Computed values

## regular C-O bond adjacent to the SiO$_{2}$/4H-SiC(1$\bar{1}$00) interface, 0.4 Å into the amorphous SiO2 from interface 1, total charge 0, reaction: C-O + HF → C-F + H-O
r2SCAN+rVV10 results
remark: one path at one site in one model; may include a change elsewhere in the stack; not checked against measurements
forward barrier: 1.86 eV
reverse barrier: 0.74 eV
reaction energy (final less initial state): 1.12 eV